{"compound": "sinoite (Si2ON2)", "system": "Al interstitial (Al_i)", "method": "r²SCAN with HSE06 band edges", "remark": "a lower state may be missing; an unsure finite-size correction; the host's gap may be too narrow", "(+3/+2) thermodynamic transition level above the valence band edge [eV]": 2.14, "(+3/+2) thermodynamic transition level below the conduction band edge [eV]": 4.47, "(+2/+1) thermodynamic transition level above the valence band edge [eV]": 2.75, "(+2/+1) thermodynamic transition level below the conduction band edge [eV]": 3.87}